DFT results

Within r²SCAN, for the best-conducting or the mean polarisation, Pt₃Te₂ in R32 (remark: above a zero of ε1 at 0.58 eV that is too damped to count) is found to have a ħω_p of the lowest plasmon (most conductive polarisation or polarisation average) of 19.03 eV.
Within r²SCAN, for the best-conducting or the mean polarisation, Sr2AgIn3 in P3m1 (remark: above a zero of ε1 at 3.61 eV that is too damped to count) is found to have a ħω_p of the lowest plasmon (most conductive polarisation or polarisation average) of 10.43 eV.
Within r²SCAN, for the best-conducting or the mean polarisation, Pd₅Te₇ in C2/m (remark: above a zero of ε1 at 3.83 eV that is too damped to count) is found to have a ħω_p of the lowest plasmon (most conductive polarisation or polarisation average) of 17.03 eV.
CsPd2Sb in Pmmn was studied in r²SCAN+rVV10, for the best-conducting or the mean polarisation (remark: above a zero of ε1 at 1.54 eV that is too damped to count), where its ħω_p of the lowest plasmon (most conductive polarisation or polarisation average) equals 3.43 eV.
NbSe₂Tl in P6̄m2 was studied in r²SCAN, for the best-conducting or the mean polarisation (remark: above a zero of ε1 at 0.33 eV that is too damped to count), where its ħω_p of the lowest plasmon (most conductive polarisation or polarisation average) equals 18.97 eV.
Within r²SCAN, for the best-conducting or the mean polarisation, Si₂Th₃ in P4/mbm (remark: above a zero of ε1 at 1.00 eV that is too damped to count) is found to have a ħω_p of the lowest plasmon (most conductive polarisation or polarisation average) of 14.70 eV.
C₅Zr₆ in C2/m was studied in r²SCAN, for the best-conducting or the mean polarisation (remark: above a zero of ε1 at 0.92 eV that is too damped to count), where its ħω_p of the lowest plasmon (most conductive polarisation or polarisation average) equals 19.64 eV.
Within PBEsol, for the best-conducting or the mean polarisation, AsNd₄Te₃ in Cmmm (wavelength: 800, thickness: 10) (remark: above a zero of ε1 at 1.66 eV that is too damped to count) is found to have a ħω_p of the lowest plasmon (most conductive polarisation or polarisation average) of 15.14 eV.
SrTe₈Zr₄ in C2/m (wavelength: 555, thickness: 200) was studied in PBEsol, for the best-conducting or the mean polarisation (remark: above a zero of ε1 at 1.79 eV that is too damped to count), where its ħω_p of the lowest plasmon (most conductive polarisation or polarisation average) equals 15.38 eV.
Within r²SCAN, for the best-conducting or the mean polarisation, CoTiZr in Pnma (remark: above a zero of ε1 at 0.59 eV that is too damped to count) is found to have a ħω_p of the lowest plasmon (most conductive polarisation or polarisation average) of 15.39 eV.
Within r²SCAN, for the best-conducting or the mean polarisation, AlInZr in I4₁/amd (remark: above a zero of ε1 at 0.96 eV that is too damped to count) is found to have a ħω_p of the lowest plasmon (most conductive polarisation or polarisation average) of 14.48 eV.
Within r²SCAN+rVV10, for the best-conducting or the mean polarisation, Ba₂Cd₃In in Cm (remark: above a zero of ε1 at 0.39 eV that is too damped to count) is found to have a ħω_p of the lowest plasmon (most conductive polarisation or polarisation average) of 8.29 eV.